When VAg2 [Cmcm, orthorhombic] is calculated with PBEsol+DMFT, the calculated VBM–CBM gap is 0.0 eV. When Cu4I3Cl [P-43m, cubic] (-1.5% isotropic strain within the (001) plane) is calculated with B3PW91 (remark: doubtful: differences from other cells or methods may come from unequal k-meshes, smearings or other settings), the calculated VBM–CBM gap is 2.6 eV. When Os4Au5 [I4/mmm, tetragonal] is calculated with hybrid DFT (HSE06), the calculated VBM–CBM gap is 0.0 eV. When Mg6Ir4ZnCdSi4 [Cm, monoclinic] is calculated with DFT (LDA), the calculated VBM–CBM gap is 0.0 eV. We ran HISS on Cu4AlInS6 [Cm, monoclinic] (-1% [001] uniaxial strain) and found that its calculated VBM–CBM gap is 0.0 eV. When Al4Nb3C6 [R-3m, rhombohedral] is calculated with BLYP, the calculated VBM–CBM gap is 0.0 eV. We ran HSE06+D3(BJ) on titanium nitride bromide [R-3m, rhombohedral] (constrained to the ZrNBr lattice) and found that its calculated VBM–CBM gap is 1.9 eV. We ran hybrid DFT (HSE06) on Mo2SnS3Se3 [P3m1, trigonal] and found that its calculated VBM–CBM gap is 0.0 eV. We ran DFT (LDA) on Cs2CdZnF6 [I4/mmm] and found that its calculated VBM–CBM gap is 3.1 eV. When Mg2Fe3Al [R-3m, rhombohedral] is calculated with hybrid DFT (HSE06), the calculated VBM–CBM gap is 0.0 eV. When HfCo2Sn [P42/mmc, tetragonal] is calculated with DFT (PBEsol), the calculated VBM–CBM gap is 0.0 eV. We ran optB88-vdW on TiMnTe4 [C2/m, monoclinic] (P = 2 GPa) and found that its calculated VBM–CBM gap is 0.0 eV. We ran HSE06+D3 on C4H6N6O3 [C2/c] (at 2 GPa) and found that its calculated VBM–CBM gap is 3.5 eV. When Zr3GeO8 [I-42m, tetragonal] (P = 3 GPa) is calculated with HSE12, the calculated VBM–CBM gap is 6.3 eV. When U2BiN2 [I4/mmm, tetragonal] (+0.8% isotropic strain within the (001) plane) is calculated with hybrid DFT (HSE06), the calculated VBM–CBM gap is 0.0 eV. When Sc2GeCl2 [R-3m, rhombohedral] is calculated with vdW-DF-C09, the calculated VBM–CBM gap is 0.0 eV. We ran N12 on PtAuIn3 [P2/m] and found that its calculated VBM–CBM gap is 0.0 eV. When ZnY2Pd3 [P4/mmm, tetragonal] (+1% isotropic strain within the (001) plane) is calculated with DFT (PBEsol), the calculated VBM–CBM gap is 0.0 eV. When AgAuZnSiSe4 [I-4] is calculated with hybrid DFT (HSE06), the calculated VBM–CBM gap is 1.0 eV. When B2PAs [I-42d] (+1.6% uniaxial strain along [001]) is calculated with DFT (r2SCAN), the calculated VBM–CBM gap is 1.3 eV. When SiNH6F [R3m, rhombohedral] (P = 1 GPa) is calculated with rev-vdW-DF2, the calculated VBM–CBM gap is 4.9 eV. We ran mTASK on Ca3NiVO6 [R-3c] and found that its calculated VBM–CBM gap is 0.0 eV. When Ga4NPAs2 [P-4m2, tetragonal] is calculated with CAM-B3LYP, the calculated VBM–CBM gap is 3.3 eV. We ran hybrid DFT (HSE06) on Cs2PdHgBr6 [I4/mmm, tetragonal] and found that its calculated VBM–CBM gap is 2.5 eV. When FeNi5 [C2/m, monoclinic] is calculated with vdW-DF2, the calculated VBM–CBM gap is 0.0 eV. We ran hybrid DFT (HSE06) on In2PAs [P-4m2, tetragonal] and found that its calculated VBM–CBM gap is 0.6 eV. When GeSnSTe [P4/mmm, tetragonal] (P = 4 GPa) is calculated with DFT (PBEsol), the calculated VBM–CBM gap is 0.0 eV. When Hf4MoGa [P4/mcc, tetragonal] is calculated with HISS+SOC, the calculated VBM–CBM gap is 0.0 eV. We ran PBEsol+D3 on P2S3 [Pnma] and found that its calculated VBM–CBM gap is 0.6 eV. We ran DFT (r2SCAN) on Na3Mg4Y [P4/mmm, tetragonal] and found that its calculated VBM–CBM gap is 0.0 eV. We ran HSE06+D3 on ScSeCl [Pmmn, orthorhombic] and found that its calculated VBM–CBM gap is 2.4 eV. When Mo4Ge3Sn [Amm2, orthorhombic] (P = 1 GPa) is calculated with hybrid DFT (HSE06), the calculated VBM–CBM gap is 0.0 eV.